First-principles data

compound, space group, system, functional, remark, result
Fe5CoNi4, P4/mmm, "(110) surface, 7.0 Å film", HSE06 hybrid DFT, -, net moment 2.12 μB/atom
CdHg₃Zn₄S₈, P3m1, "point defect Al_{Zn} (site 2 of 4), site fraction 1/12", PET-OMat-S+D3(BJ) (machine-learned potential), -, substitution energy -0.15 eV
NaLiBe₂P₂, P3̄m1, "point defect Al_{Be}, site fraction 1/8", r2SCAN meta-GGA, doubtful, net spin moment of the cell 0.000 μB; largest spin moment on one atom 0.000 μB
La₂Ga₂Te₂SeS, Pm, -, r2SCAN meta-GGA, -, volume 26.9 Å³/atom
GeO₂, Pna2₁, "(010)-oriented surface, slab thickness = 10.8 Å", HSE06 hybrid DFT, -, electron affinity 5.08 eV
AgTl₂CrCl₆, C2/m, "neutral point defect Clᵢ, relative to the pure elements, supercell of 30 atoms", HSE06 hybrid DFT, doubtful: it includes the strain energy of another functional's geometry, defect formation energy 1.51 eV
Ba₂NH, P3̄m1, "point defect C_{N}, site fraction 1/9", SevenNet-l3i5 (machine-learned potential), -, substitution energy 3.23 eV
Ba3La4O9, R3, "P substituting for O (site 3 of 3), 1 in 18", SevenNet-0 (machine-learned potential), -, substitution energy 4.83 eV
CoNi₂Zn, I4/mmm, "(100)-oriented surface, slab thickness = 5.3 Å", DFT (PBEsol), -, density of states within about 0.2 eV of the Fermi level 1.297 states/eV per atom; spin polarisation near the Fermi level -72.71 %; largest spin moment on one atom 1.920 μB
ZrW₂O₈, C2/m, -, PET-OMat-S (machine-learned potential), -, shear modulus (Hill average) 23.08 GPa; Young's modulus (Hill average) 60.35 GPa; highest zone-centre vibration of the computed cell 985.8 cm⁻¹; Poisson's ratio (Hill average) 0.307; longitudinal speed of sound in a polycrystal 4.151 km/s; transverse speed of sound in a polycrystal 2.188 km/s
Ca2Zn3In, Cm, -, DFT (PBEsol), -, density of states within about 0.2 eV of the Fermi level 0.484 states/eV per atom; shear modulus (Hill average) 29.14 GPa; Young's modulus (Hill average) 73.31 GPa; Poisson's ratio (Hill average) 0.258; longitudinal speed of sound in a polycrystal 4.226 km/s; transverse speed of sound in a polycrystal 2.413 km/s
Cd₄GeSe₆, Cc, "point defect Ga_{Cd} (site 2 of 4), site fraction 1/16", r2SCAN meta-GGA, -, lattice constant a 13.01 Å; lattice constant b 7.471 Å; lattice constant c 13.01 Å; mean distance from the doped site to its 4 nearest neighbours 2.580 Å; change in volume per atom -0.469 %
Zr₃AlC₂ MAX phase, -, "point defect In_{Zr} (6-fold site), site fraction 1/18", HSE06 hybrid DFT, -, substitution energy 5.69 eV
Si₂Te₃, -, "neutral point defect V_{Si} (4-fold site) in a sheet, 30 atoms per supercell", HSE06 hybrid DFT, -, density of states within about 0.4 eV of the Fermi level 0.289 states/eV per atom
stannite Cu₂HgGeS₄, I4̄2m, "point defect Te_{S}, site fraction 1/16", SG4, doubtful: it includes the strain energy of another functional's geometry, substitution energy 0.78 eV
Na₅GaGe₂, P2₁/m, "(001)-oriented surface, slab thickness = 8.1 Å", HISS, -, electron affinity 2.09 eV
Ti₂RuZn, P4/mmm, "point defect Ni_{Zn}, site fraction 1/8", DFT (PBEsol), -, substitution energy -0.04 eV
Mo₂Re₂S₅Te₃, Pm, "neutral point defect V_{Te} (site 1 of 3), relative to the pure elements, supercell of 48 atoms", HSE06 hybrid DFT, doubtful: it includes the strain energy of another functional's geometry, defect formation energy 0.36 eV
SrAuAl₆, P4/mmm, -, r2SCAN meta-GGA, -, theoretical band gap 0.00 eV
MgPbSn4Se6, P2/m, "neutral Se vacancy (site 3 of 4), 24-atom cell", r2SCAN meta-GGA, -, mean outward shift of the defect site's first shell of neighbours -0.151 Å; largest shift of a host atom 0.305 Å
Fe3Co4Pd3, P3m1, -, SevenNet-0 (machine-learned potential), -, energy of formation 0.09 eV/atom
Cu₃Si, P6₃/mmc, "(0001)-oriented surface, slab thickness = 6.1 Å", HSEsol, doubtful, work function 5.00 eV
Cs₂Cu₃HfF₁₂, R3̄m, -, PBEsol+U, not the ground state; doubtful: the result may have an error that comes from the set-up or the analysis, theoretical widest gap near the Fermi level 1.796 eV
PdBr₂, P4₂/mnm, "point defect Se_{Br}, Se doping level: 25%", PBEsol+DMFT, -, largest lasting moment of a d shell in the paramagnet 0.207 μB; largest instantaneous moment of a d shell 0.992 μB
Ni6InSb, P-6m2, "neutral Ni vacancy (site 2 of 2), 24-atom cell", MS1, -, density of states within about 0.4 eV of the Fermi level 0.909 states/eV per atom
Zr₆CuBi₂, P6̄2m, "point defect Pb_{Bi}, Pb doping level: 25%", vdW-DF3-opt2, -, density of states within about 0.4 eV of the Fermi level 0.944 states/eV per atom
Cd₃Zn₃S₄Se₂, P4̄m2, "point defect Te_{Se}, site fraction 1/4", r2SCAN meta-GGA, -, lattice constant a 4.051 Å; lattice constant c 17.43 Å; mean distance from the doped site to its 4 nearest neighbours 2.676 Å; change in volume per atom 1.949 %
TaNb₄Cu₄Si₄, I4/m, "neutral point defect V_{Cu}, relative to the pure elements, supercell of 26 atoms", DFT (PBEsol), -, defect formation energy 1.37 eV
Ni₂AgSn, Ama2, "(100)-oriented surface, slab thickness = 8.8 Å", DFT-LDA, -, theoretical band gap 0.00 eV
Sr₈Te₃SeH₈, C2/m, -, r2SCAN meta-GGA, -, mean electron mass 0.43 m_e
LaNiRhSn₂, P4/nmm, "neutral point defect V_{Ni}, 30 atoms per supercell", DFT (PBEsol), -, density of states within about 0.4 eV of the Fermi level 0.588 states/eV per atom
Li₃NbO₄, I4/mmm, "(100)-oriented surface, slab thickness = 6.1 Å", HSE06 hybrid DFT, -, mean distance to the nearest neighbour 1.945 Å; distance between the film's outermost nuclei 5.192 Å; shortest distance between two atoms 1.831 Å